Simulation summary

ordered Cd0.25Hg0.5Zn0.25S (No. 121) by DFT-HSE06 → heat of formation -0.56 eV/atom
CuMnZr2 (No. 123) by TASK → density of electronic states g(E) within roughly 0.2 eV on either side of the Fermi level 0.780 states/eV per atom, Fermi-surface average of vF 4.019 10⁵ m/s
AgBrCl, neutral Cl vacancy defect (Vac_Cl) in a sheet, 36-atom simulation cell, with respect to the elemental phases by PET-OMat-S (machine-learned potential) → formation energy 0.84 eV
SnMnCa2Se4 (No. 10), neutral Se vacancy defect (Vac_Se) (next to 3 Ca, 1 Mn and 2 Sn), 32 atoms/cell by PBEsol+DMFT → largest paramagnetic-state d-shell local moment at long times 4.882 μB, highest instantaneous on-site magnetic moment of the d electrons 4.894 μB